Calculations on Mg5Ca (P-62m, #189) with r²SCAN yield a shear modulus G of 14 GPa and a Young's modulus of elasticity of 35 GPa.
Calculations on IrY3O6 (R-3, #148) with r²SCAN yield a shear modulus G of 37 GPa and a Young's modulus of elasticity of 99 GPa.
Calculations on Li2BeSiO4 (Pc) with r2SCAN+rVV10 yield a shear modulus G of 79 GPa and a Young's modulus of elasticity of 194 GPa.
With r2SCAN+rVV10, we obtain for SnZnAsP (Cc, #9) a shear modulus G of 39 GPa and a Young's modulus of elasticity of 100 GPa.
With r2SCAN+U+rVV10, we obtain for nchwaningite (Mn2SiO3(OH)2·H2O) a shear modulus G of 32 GPa and a Young's modulus of elasticity of 86 GPa.
Calculations on ordered Sr0.5Ca0.5CO3 (Pmc2_1, #26) with r²SCAN yield a shear modulus G of 31 GPa and a Young's modulus of elasticity of 81 GPa.
Calculations on CdI2-type zirconium(IV) selenide with r²SCAN yield a shear modulus G of 18 GPa and a Young's modulus of elasticity of 43 GPa.
With r²SCAN, we obtain for Ti7MnSr7BaO24 (R3m, #160) a shear modulus G of 101 GPa and a Young's modulus of elasticity of 250 GPa.
Calculations on SnIrLa (P-62m, #189) with r²SCAN yield a shear modulus G of 39 GPa and a Young's modulus of elasticity of 106 GPa.
With PBEsol, we obtain for InReZr2 (P4/mmm, #123) a shear modulus G of 64 GPa and a Young's modulus of elasticity of 167 GPa.
Calculations on silicon(II) sulfide (Pnma, #62) with r2SCAN+rVV10 yield a shear modulus G of 30 GPa and a Young's modulus of elasticity of 67 GPa.
With r2SCAN+rVV10, we obtain for sulvanite-type Cu3VTe4 (P-43m) a shear modulus G of 22 GPa and a Young's modulus of elasticity of 56 GPa.